crystal, space group, case, theory, result
CdInAsS, R3m, Ni atom occupying an In lattice site (Ni_In), r²SCAN+rVV10 with HSE06 band edges, emission FWHM at 300 K for electron capture in charge state 0 0.24 eV
rubidium lanthanum tungstate, C2/m, "La antisite on the W site (La_W), Wyckoff position 4h (0, 0.34, 0.5)", r²SCAN with HSE06 band edges, emission FWHM at 300 K for electron capture in charge state -2 0.59 eV